DFT results

Task: estimate the r2SCAN result for Tl3Ta24S16 in P2.
Answer: theoretical bandgap 0.0 eV

Q: What does r2SCAN+U give for Gd7Cu16TaO32 in C2?
A: The mass density is 7.59 g/cm^3 and the energy above the convex hull of competing phases is 28 meV/atom.